DFT results

Calculations on AgZn2InS4 (I-4) with HSE06 yield a complexity factor of the electrons in HSE06 of 0.9, an electron mass in HSE06, in the lightest direction of 0.19 mₑ, an electron mass in HSE06, in the heaviest direction of 0.20 mₑ, a least vertical distance from the electrons' band to the next, near its edge, in HSE06 of 1.79 eV, an assured complexity factor of the electrons in HSE06 of 0.9 and an assured density-of-states mass of the electrons in HSE06 of 0.19 mₑ.
Calculations on ottemannite Sn2S3 with HSE06 yield a complexity factor of the electrons in HSE06 of 8.8, an electron mass in HSE06, in the lightest direction of 0.45 mₑ, an electron mass in HSE06, in the heaviest direction of 2.21 mₑ, a least vertical distance from the electrons' band to the next, near its edge, in HSE06 of 0.00 eV, an assured complexity factor of the electrons in HSE06 of 3.8 and an assured density-of-states mass of the electrons in HSE06 of 1.62 mₑ.
Calculations on Cu2BeSiS4 (No. 121) with HSE06 yield a complexity factor of the electrons in HSE06 of 3, an electron mass in HSE06, in the lightest direction of 0.41 mₑ, an electron mass in HSE06, in the heaviest direction of 3.34 mₑ, a least vertical distance from the electrons' band to the next, near its edge, in HSE06 of 0.05 eV, an assured complexity factor of the electrons in HSE06 of 2.1 and an assured density-of-states mass of the electrons in HSE06 of 0.85 mₑ.
With HSE06, we obtain for stannite Ag2CdGeSe4 a complexity factor of the electrons in HSE06 of 0.9, an electron mass in HSE06, in the lightest direction of 0.11 mₑ, an electron mass in HSE06, in the heaviest direction of 0.12 mₑ, a least vertical distance from the electrons' band to the next, near its edge, in HSE06 of 2.13 eV, an assured complexity factor of the electrons in HSE06 of 0.9 and an assured density-of-states mass of the electrons in HSE06 of 0.10 mₑ.
Calculations on SiSe (C2/m) with HSE06 yield a complexity factor of the electrons in HSE06 of 1.3, an electron mass in HSE06, in the lightest direction of 0.21 mₑ, an electron mass in HSE06, in the heaviest direction of 1.03 mₑ, a least vertical distance from the electrons' band to the next, near its edge, in HSE06 of 1.27 eV, an assured complexity factor of the electrons in HSE06 of 1.3 and an assured density-of-states mass of the electrons in HSE06 of 0.45 mₑ.
Calculations on HgGa4Sb4Te (No. 160) with HSE06 yield a complexity factor of the electrons in HSE06 of 0.8, an electron mass in HSE06, in the lightest direction of 0.03 mₑ, an electron mass in HSE06, in the heaviest direction of 0.04 mₑ, a least vertical distance from the electrons' band to the next, near its edge, in HSE06 of 0.20 eV, an assured complexity factor of the electrons in HSE06 of 0.8 and an assured density-of-states mass of the electrons in HSE06 of 0.03 mₑ.
Calculations on Ga2Ge2O7 (P21/c) with HSE06 yield a complexity factor of the electrons in HSE06 of 1, an electron mass in HSE06, in the lightest direction of 0.31 mₑ, an electron mass in HSE06, in the heaviest direction of 0.34 mₑ, a least vertical distance from the electrons' band to the next, near its edge, in HSE06 of 2.21 eV, an assured complexity factor of the electrons in HSE06 of 1 and an assured density-of-states mass of the electrons in HSE06 of 0.32 mₑ.
With HSE06, we obtain for In2GeS (No. 122) a complexity factor of the electrons in HSE06 of 0.9, an electron mass in HSE06, in the lightest direction of 0.05 mₑ, an electron mass in HSE06, in the heaviest direction of 0.06 mₑ, a least vertical distance from the electrons' band to the next, near its edge, in HSE06 of 1.66 eV, an assured complexity factor of the electrons in HSE06 of 0.9 and an assured density-of-states mass of the electrons in HSE06 of 0.05 mₑ.
With HSE06, we obtain for SrBi2O6 (strontium bismuth oxide) (No. 162) a complexity factor of the electrons in HSE06 of 1, an electron mass in HSE06, in the lightest direction of 0.38 mₑ, an electron mass in HSE06, in the heaviest direction of 0.55 mₑ, a least vertical distance from the electrons' band to the next, near its edge, in HSE06 of 2.43 eV, an assured complexity factor of the electrons in HSE06 of 1 and an assured density-of-states mass of the electrons in HSE06 of 0.42 mₑ.
Calculations on ZnAuGaS3 (zinc gold gallium sulfide) (No. 8) with HSE06 yield a complexity factor of the electrons in HSE06 of 1, an electron mass in HSE06, in the lightest direction of 0.16 mₑ, an electron mass in HSE06, in the heaviest direction of 0.19 mₑ, a least vertical distance from the electrons' band to the next, near its edge, in HSE06 of 1.79 eV, an assured complexity factor of the electrons in HSE06 of 1 and an assured density-of-states mass of the electrons in HSE06 of 0.17 mₑ.
Calculations on rhombohedral LaWN3 with HSE06 yield a complexity factor of the electrons in HSE06 of 4.4, an electron mass in HSE06, in the lightest direction of 0.80 mₑ, an electron mass in HSE06, in the heaviest direction of 1.14 mₑ, a least vertical distance from the electrons' band to the next, near its edge, in HSE06 of 0.08 eV, an assured complexity factor of the electrons in HSE06 of 4.4 and an assured density-of-states mass of the electrons in HSE06 of 2.69 mₑ.
With HSE06, we obtain for AgInSnS4 (Imma) a complexity factor of the electrons in HSE06 of 0.9, an electron mass in HSE06, in the lightest direction of 0.18 mₑ, an electron mass in HSE06, in the heaviest direction of 0.20 mₑ, a least vertical distance from the electrons' band to the next, near its edge, in HSE06 of 0.25 eV, an assured complexity factor of the electrons in HSE06 of 0.9 and an assured density-of-states mass of the electrons in HSE06 of 0.18 mₑ.